DFT results

TaNi₇ in C2/m, ferromagnetically ordered | SCAN+rVV10 | magnetic moment 0.27 μ_B/atom
EuCu2Si2 in I4/mmm, at 16 GPa | PBEsol | magnetic moment 1.32 μ_B/atom